Within DFT (r2SCAN), Ti₂FeCo intermetallic (space group No. 225) is found to have a L* (CIELAB colour) of 78, a CIELAB a* of 1, a CIELAB yellow-blue coordinate b* of 2 and a C* (CIELAB color) of 2.

Ba₃Ga₂Al₃ intermetallic (space group No. 63) was studied in DFT (r2SCAN), where its L* (CIELAB colour) equals 75, its CIELAB a* equals -1, its CIELAB yellow-blue coordinate b* equals -2 and its C* (CIELAB color) equals 2.

Y₃NiSn₅ intermetallic (space group No. 189) was studied in DFT (r2SCAN), where its L* (CIELAB colour) equals 79, its CIELAB a* equals -1, its CIELAB yellow-blue coordinate b* equals 2 and its C* (CIELAB color) equals 2.

Within DFT (r2SCAN), La₂Mg₃Ag intermetallic (space group No. 25) is found to have a L* (CIELAB colour) of 86, a CIELAB a* of -2, a CIELAB yellow-blue coordinate b* of 8 and a C* (CIELAB color) of 9.

Within r2SCAN+rVV10, ordered YTe₀.₅Se₀.₂₅S₀.₂₅ (space group No. 10) is found to have a L* (CIELAB colour) of 70, a CIELAB a* of 2, a CIELAB yellow-blue coordinate b* of 21 and a C* (CIELAB color) of 21.

Within DFT (r2SCAN), Y₃RuCu intermetallic (space group No. 59) is found to have a L* (CIELAB colour) of 79, a CIELAB a* of 0.00, a CIELAB yellow-blue coordinate b* of -1 and a C* (CIELAB color) of 1.

ThVB4 (space group Cmmm) was studied in DFT (r2SCAN), where its L* (CIELAB colour) equals 72, its CIELAB a* equals -1, its CIELAB yellow-blue coordinate b* equals 1 and its C* (CIELAB color) equals 2.

Within DFT (r2SCAN), Mg2Ir3Sn2 (space group R-3m) is found to have a L* (CIELAB colour) of 78, a CIELAB a* of -2, a CIELAB yellow-blue coordinate b* of 8 and a C* (CIELAB color) of 8.

Within DFT (r2SCAN), Ag₅Au₄In intermetallic (space group No. 12) is found to have a L* (CIELAB colour) of 90, a CIELAB a* of 2, a CIELAB yellow-blue coordinate b* of 11 and a C* (CIELAB color) of 12.

Zr₆CN₂ (space group No. 162) was studied in DFT (r2SCAN), where its L* (CIELAB colour) equals 72, its CIELAB a* equals 2, its CIELAB yellow-blue coordinate b* equals 5 and its C* (CIELAB color) equals 5.

Within DFT (r2SCAN), NiPd₃Ga₂ intermetallic (space group No. 72) is found to have a L* (CIELAB colour) of 77, a CIELAB a* of 2, a CIELAB yellow-blue coordinate b* of 5 and a C* (CIELAB color) of 5.

Within DFT (r2SCAN), Sc2Ni6Si (space group C2/m) is found to have a L* (CIELAB colour) of 81, a CIELAB a* of 1, a CIELAB yellow-blue coordinate b* of 2 and a C* (CIELAB color) of 2.

Ti₆BSe₂ (space group No. 189) was studied in DFT (r2SCAN), where its L* (CIELAB colour) equals 80, its CIELAB a* equals -2, its CIELAB yellow-blue coordinate b* equals 8 and its C* (CIELAB color) equals 9.

LiWPt6 (space group P4/mmm) was studied in DFT (r2SCAN), where its L* (CIELAB colour) equals 84, its CIELAB a* equals 1, its CIELAB yellow-blue coordinate b* equals -2 and its C* (CIELAB color) equals 3.

Within DFT (r2SCAN), Zr₃Cu₄Ge₂ (zirconium copper germanide) (space group No. 189) is found to have a L* (CIELAB colour) of 77, a CIELAB a* of -1, a CIELAB yellow-blue coordinate b* of 0.00 and a C* (CIELAB color) of 1.

Ir₂AuBe₃ intermetallic (space group No. 123) was studied in DFT (r2SCAN), where its L* (CIELAB colour) equals 72, its CIELAB a* equals 7, its CIELAB yellow-blue coordinate b* equals -3 and its C* (CIELAB color) equals 8.